Computed values

With GGA-PBEsol, we obtain for Hf2GeAs3 (P-4m2) a calculated E_gap of 0.0 eV.
With GGA-PBEsol, we obtain for TiRuRhMg (F-43m) a V/N of 14 Å³ per atom.
Calculations on Au6SnSb (Fm-3m) with PET-OMat-S (machine-learned potential) (remark: without LO-TO splitting) yield a maximum zone-center phonon frequency (no LO-TO splitting) of 115 1/cm.
With LDA, we obtain for GaAlNi2 (P4/mmm) (on the lattice of Pd2AlGa) a net magnetization of 0.0 μB/atom.
Calculations on Cd2MgSTe2 (P3m1) with HSE yield a calculated direct gap E_g,dir of 1.323 eV.
With r²SCAN, we obtain for CrAu2O2 (P-3m1) (+1% biaxial strain in the (0001) plane) a V/N of 13 Å³ per atom.
With HSE, we obtain for NaBaTa2O6 (P4/mmm) a N(E) within ~0.2 eV of E_F of 0.149 states/eV per atom.
Calculations on V2TaSi6 (C222) (on the lattice of TaNb2Si6) with GGA-PBEsol yield an electron-phonon coupling parameter of 0.404 and an electron MFP at 300 K of 4.174 nm.
Calculations on ZnScMg (P-62m) with r²SCAN yield a V/N of 20 Å³ per atom.
With LDA, we obtain for CuAuZr (I4mm) a calculated E_gap of 0.0 eV.
With HSE06+D3(BJ), we obtain for OsOBr2 (Immm) a V/N of 20 Å³ per atom.
With PET-OMat-S (machine-learned potential), we obtain for Tl3CuAs2Se2 (P-4m2) a bulk modulus B_0 of 43 GPa.
With AM05, we obtain for CsAlSe3 (Cc) a ΔH_f of -1.0 eV per atom.
With AM05, we obtain for InAuPd2 (P4/mmm) a N(E) within ~0.2 eV of E_F of 0.182 states/eV per atom.
Calculations on IrNb7 (I4/mmm) (on the lattice of V7Ir) with PET-OMat-S (machine-learned potential) (remark: without LO-TO splitting) yield a maximum zone-center phonon frequency (no LO-TO splitting) of 365 1/cm.
Calculations on hcp palladium with PBEsol+DMFT yield a largest persistent d-electron local moment in the paramagnet of 0.141 μB, a maximum short-time (τ = 0) d-shell moment of 0.735 μB and a quasiparticle mass enhancement 1/Z of 1.313.